Computed values

The reaction H2O(g) → OH* + H* (dissociative adsorption) at the two atoms of one dimer (bare Si and bare Si) on 2×1-reconstructed Si(001) with all other surface sites terminated by Cl (2.36 nm² cell) was studied in r²SCAN+rVV10 (remark: its k-points omit Γ, so the gap may be too wide), where its highest occupied level of the slab relative to the vacuum level before the reaction equals -6.06 eV and its slab LUMO energy relative to vacuum before the reaction step equals -4.90 eV.
Within r²SCAN+rVV10, a-HfO2, initial OH density 6.7 nm⁻², OH → Cl exchange 6.7 nm⁻² (1.20 nm² cell) (remark: a rebuilt layer, which a real surface needn't reach; one patch of a glass that a learned potential made) is found to have an energy of the slab's highest occupied electronic state, with the vacuum level at zero of -7.89 eV and a CBM of the slab vs. vacuum of -3.67 eV.
Within r²SCAN+rVV10, the etch step (*O)2Si(CH3)2 + HF(g) + H2O(g) → (*O)2SiF(CH3) + CH4(g) + H2O(g) (HF replacing CH3, with H2O as the proton's relay) on amorphous SiO2 with a surface Si-CH3 density of 4.1 nm⁻² (at the Si that starts bonded to O at 1.64, O at 1.65, C at 1.84 and C at 1.85 Å, whose 1.85 Å bond breaks, 1.45 nm² cell) (remark: one patch of a glass that a learned potential made; one site of one small amorphous model) is found to have a highest occupied level of the slab relative to the vacuum level before reaction of -7.25 eV, a lowest unoccupied level of the slab relative to the vacuum level before reaction of -1.11 eV and a change in surface-normal dipole per cell at the TS vs. the pre-reaction surface (outward positive) of 0.05 e Å.
Within r²SCAN+rVV10, the etch step (*N)2(*NH)Si(NH2) + HF(g) → (*N)2SiF(NH2)···*NH2 (HF adding across the Si-N back bond (to *NH), with a neighbouring group of the surface as the proton's relay) on amorphous Si3N4 with 4.3 NH2 and 4.3 NH per nm² (at the Si that starts bonded to N at 1.71, N at 1.71, N at 1.81 and N at 1.85 Å, 1.16 nm² cell) (remark: one patch of a glass that a learned potential made; one site of one small amorphous model; the surface is metastable, as it has a lower form) is found to have a highest occupied level of the slab relative to the vacuum level before reaction of -4.52 eV and a lowest unoccupied level of the slab relative to the vacuum level before reaction of -0.78 eV.